Calculated properties

hexagonal NiCe2Si3 [P-6m2], (11-20) surface plane, 4.0 Å thick film / MACE-MPA-0 (machine-learned potential) / E_surf 1.25 J m⁻²
orthorhombic ScGe [Cmcm], (010) surface plane, 15.2 Å thick film / LDA (remark: doubtful: it includes the strain energy of another functional's geometry) / E_surf 1.20 J m⁻²
C54 TiSi2 [Fddd], (010) surface, 8.2 Å film / PBEsol / E_surf 2.15 J m⁻²
orthorhombic NiPtGe2 [Pmc2_1], (010) surface plane, 12.1 Å thick film / PBE / E_surf 1.56 J m⁻²
CoNi [Fd-3m], (001) surface, 6.9 Å film / r2SCAN (remark: doubtful: it includes the strain energy of another functional's geometry) / E_surf 2.52 J m⁻²
tetragonal Ni2Ta [I4/mmm], (001) surface plane, 7.8 Å thick film / EAM (force field) / E_surf 1.69 J m⁻²
trigonal SnSi2CGe2 [P3m1], (11-20) surface plane, 5.7 Å thick film / PET-OMat-S (machine-learned potential) / E_surf 1.02 J m⁻²
orthorhombic AlGa2As2Sb [Pmn2_1], (100) surface plane, 4.1 Å thick film / vdW-DF-C09 (remark: doubtful: it includes the strain energy of another functional's geometry) / E_surf 0.67 J m⁻²
Hf2S [P63/mmc], (10-10) surface, 11.7 Å film / PET-OMAD-S (machine-learned potential) / E_surf 1.97 J m⁻²
orthorhombic NiCoSi4 [Pmmn], (100) surface plane, 5.6 Å thick film / PBEsol / E_surf 1.85 J m⁻²
LaAlH6 [R-3m], (11-20) surface, 16.1 Å film / PBE (remark: doubtful: it includes the strain energy of another functional's geometry) / E_surf 0.42 J m⁻²
tetragonal Cr2Nb2CN [P4mm], (110) surface plane, 4.3 Å thick film / PET-OMat-S (machine-learned potential) / E_surf 1.72 J m⁻²